Crystal & Case & Method & Remark & Log10 of the net rate per site in s⁻¹, ignoring competing reactions (150 °C) & Log10 of the net rate per site in s⁻¹, ignoring competing reactions (250 °C) \\
\hline
amorphous HfO2 film surface with an areal OH density of 6.7/nm² & reaction O-H* + Hf(NMe2)4 → O-Hf(NMe2)3* + HNMe2 (Hf(NMe2)4 = tetrakis(dimethylamido)hafnium) at a full inhibitor layer of 1,2,4-triazole (bound by triazole + OH* → C2H2N3* + H2O; 4.2 per nm²), less one molecule per cell,, lateral cell area 1.19 nm², under 10 Pa of gas & transition-state theory on r2SCAN+rVV10 & not checked against measurements; one patch of a glass that a learned potential made; the top may be a constrained point on the way into the layer; with estimated vibrations & -1.2 & -2.4 \\